{"compound": "LiBaPu2N4", "space_group": "Cmcm, no. 63", "method": "DFT-r2SCAN", "states at Fermi level with spin-orbit coupling [per eV per atom]": 0.34}
{"compound": "TaSb3S8", "space_group": "R-3m, no. 166", "method": "r2SCAN+rVV10", "reflectance (450 nm) [%]": 28, "reflectance (550 nm) [%]": 23, "reflectance (633 nm) [%]": 26, "reflectance (650 nm) [%]": 26}